Relaxed structures from a DFT study of the aqueous cleavage of the Si-Ge bond of Si(OH)F2-GeH3 (a cluster model of SiGe) by HF; 3 further explicit waters

They can include metastable forms and fragments. Learned potentials proposed many of the starting structures.

The reactants' complex (3 F, 1 Ge, 11 H, 4 O and 1 Si atoms, singlet), relaxed in B3LYP-D4 in a continuum of water:
20
pbc="F F F"
O -1.002 -1.344 0.246
Si 0.468 -2.016 0.309
F 0.414 -3.48 -0.377
F 0.71 -2.352 1.869
Ge 2.268 -0.756 -0.598
F -0.41 2.357 -1.337
O -1.523 0.598 2.191
O 0.212 2.232 0.978
O -1.718 0.031 -1.832
H -1.29 -0.834 -0.585
H 3.479 -1.678 -0.813
H 2.638 0.364 0.388
H 1.818 -0.15 -1.936
H -0.131 2.299 -0.341
H -2.437 0.921 2.163
H -1.492 -0.153 1.559
H -0.441 1.646 1.461
H 1.073 1.79 1.061
H -1.239 0.886 -1.745
H -1.397 -0.361 -2.659

The products' complex (3 F, 1 Ge, 11 H, 4 O and 1 Si atoms, singlet), relaxed in B3LYP-D4 in a continuum of water:
20
pbc="F F F"
O 1.692 0.365 -1.106
Si 0.697 -0.761 -1.849
F 1.566 -1.996 -1.098
F 1.082 -1.389 -3.312
Ge -1.627 1.968 0.785
F -0.204 0.453 -2.629
O -0.357 -1.625 1.473
O 1.557 -0.03 1.63
O -0.686 -1.304 -1.035
H 1.703 0.192 0.675
H -0.354 2.318 -0.002
H -2.449 0.929 0.004
H -2.474 3.239 0.984
H 1.269 0.799 2.046
H -0.062 -2.53 1.683
H 1.46 1.286 -1.302
H 0.46 -0.96 1.63
H -1.242 1.395 2.159
H -1.481 -0.77 -1.193
H -0.551 -1.579 0.458

An intermediate (3 F, 1 Ge, 11 H, 4 O and 1 Si atoms, singlet), relaxed in B3LYP-D4 in a continuum of water:
20
pbc="F F F"
O 1.864 -0.169 -0.269
Si 0.978 0.075 -1.692
F 1.997 1.38 -2.141
F 1.5 -0.781 -2.997
Ge -0.993 1.427 -1.796
F -0.017 -1.284 -1.251
O 0.69 -0.673 1.967
O -0.843 -2.495 1.023
O -0.785 1.417 2.268
H 2.604 0.449 -0.158
H -1.93 0.965 -2.938
H -1.827 1.296 -0.496
H -0.726 2.934 -2.009
H 1.21 -0.472 1.11
H 0.092 0.143 2.13
H 0.069 -1.45 1.712
H -0.515 -3.404 1.11
H -0.632 -2.224 0.103
H -1.506 1.302 2.909
H -1.229 1.563 1.414

The products' complex (3 F, 1 Ge, 11 H, 4 O and 1 Si atoms, singlet), relaxed in B3LYP-D4 in a continuum of water:
20
pbc="F F F"
O 2.005 0.272 -1.613
Si 0.746 0.157 -2.547
F 0.242 -1.326 -2.824
F -0.54 0.948 -2.025
Ge -1.721 -1.688 0.454
F 1.074 0.777 -3.973
O 2.341 -0.333 0.815
O 0.429 0.749 2.364
O -1.183 2.119 0.612
H -0.252 -1.488 0.053
H -2.618 -0.763 -0.384
H -1.889 -1.356 1.948
H -2.122 -3.154 0.206
H 1.647 0.073 1.408
H 3.19 0.019 1.125
H 2.111 0.022 -0.613
H -0.178 1.233 1.752
H -0.108 0.021 2.713
H -2.123 1.975 0.802
H -1.053 1.743 -0.275
